{"formula": "a-InGaZnO4 (cooling rate 270 K/ps)", "case": "In atom (bonded to 4 O; 3.87 Å from the defect) at an O vacancy holding one H (charge -1; as H on metal; the missing O was bonded to 2 In and 1 Ga; nearest metals Zn at 1.7 Å, In at 2.0 Å, In at 2.5 Å, Zn at 3.0 Å and Ga at 3.5 Å)", "xc": "HSE06 on r2SCAN geometries", "remark": "such values missed their lab check, which had only other elements; a learned potential made the glass; it may ionize in a larger cell; metals trap two of the electrons, and in HSE06 such forms are almost never as stable as charge +1", "¹¹⁵In NQCC (C_Q) [MHz]": 203}